Computed values

## La4Ni3Sb8 (I-42m)
r²SCAN+rVV10 results
average net Bader charge per La atom: 1.51 e
average net Bader charge per Ni atom: -0.37 e
average net Bader charge per Sb atom: -0.62 e

## C14H14BrNO2 (No. 9)
r²SCAN+rVV10 results
average net Bader charge per C atom: 0.21 e
average net Bader charge per H atom: 0.07 e
average net Bader charge per O atom: -1.23 e
average net Bader charge per N atom: -1.29 e
average net Bader charge per Br atom: -0.16 e

## Na4PoS (I41/amd)
r²SCAN+rVV10 results
average net Bader charge per Na atom: 0.82 e
average net Bader charge per Po atom: -1.60 e
average net Bader charge per S atom: -1.68 e

## GaP
r²SCAN results
average net Bader charge per Ga atom: 0.91 e
average net Bader charge per P atom: -0.91 e

## RhV3Nb2 (No. 194)
r²SCAN results
average net Bader charge per Nb atom: 0.69 e
average net Bader charge per V atom: 0.20 e
average net Bader charge per Rh atom: -1.97 e

## Al3Mn2V3 (No. 71)
r²SCAN results
average net Bader charge per V atom: 0.35 e
average net Bader charge per Mn atom: -0.65 e
average net Bader charge per Al atom: 0.08 e

## Zn2Au2Ni (No. 12)
r²SCAN results
average net Bader charge per Ni atom: 0.09 e
average net Bader charge per Au atom: -0.58 e
average net Bader charge per Zn atom: 0.53 e

## La2Co3 (Immm)
r²SCAN results
average net Bader charge per La atom: 1.09 e
average net Bader charge per Co atom: -0.73 e

## PtRhMnHf (No. 119)
r²SCAN results
average net Bader charge per Hf atom: 1.82 e
average net Bader charge per Mn atom: 0.82 e
average net Bader charge per Rh atom: -1.05 e
average net Bader charge per Pt atom: -1.59 e

## V11NiSr2O22 (No. 6)
r²SCAN+U results
average net Bader charge per Sr atom: 1.66 e
average net Bader charge per Ni atom: 1.33 e
average net Bader charge per V atom: 2.06 e
average net Bader charge per O atom: -1.24 e

## ErOs2 (P63/mmc)
r²SCAN results
average net Bader charge per Er atom: 1.59 e
average net Bader charge per Os atom: -0.80 e

## Ba2ZnGa3Sn4 (P-4m2)
r²SCAN results
average net Bader charge per Ba atom: 1.29 e
average net Bader charge per Zn atom: -0.11 e
average net Bader charge per Ga atom: -0.23 e
average net Bader charge per Sn atom: -0.44 e